First-principles data

ordered W₀.₅Mo₀.₅O₃ [Cmmm] / DFT-PBE / cell length a: 7.436 angstrom / cell length b: 12.88 angstrom / c-axis length: 7.643 angstrom / ρ_calc: 5.114 g cm⁻³ / mean NN distance: 1.911 angstrom
InBN2 [P3m1] / rev-vdW-DF2 / electronic density of states near the Fermi level (within about 0.2 eV): 0.628 states/eV per atom / mean Fermi velocity ⟨vF⟩: 2.861 10⁵ m/s
ordered Cd₀.₇₅Zn₀.₂₅Se [P3m1], +3% shear strain between [11-20] and [1-100] / WC / me*: 0.07 m_e
MgNiO₂ [R3̄m] / DFT-PBEsol / lowest q = 0 optical phonon frequency ν_opt (minus sign if imaginary): 233.9 cm⁻¹
SrNb₃C₆ [R3m], on the lattice of SrNb3O6 / DFT-r2SCAN / electronic density of states near the Fermi level (within about 0.2 eV): 0.237 states/eV per atom
Sc₄In₃N₇ [C2/m], -2% uniaxial strain along [010] / DFT-PBE / atomic volume: 12.1 Å3/atom
Ta₃VO₈ [P2/m], +2% biaxial strain in the (001) plane, other dimensions held / DFT-r2SCAN / electronic density of states near the Fermi level (within about 0.4 eV): 0.351 states/eV per atom / spin polarisation near the Fermi level: 47.30 % / largest atomic spin magnetic moment: 2.433 μ_B / mean in-plane stress (negative in compression): 7.403 GPa
CoSnF₆ [Fm3̄m] / DFT-PBEsol / E_f: -2.13 eV/atom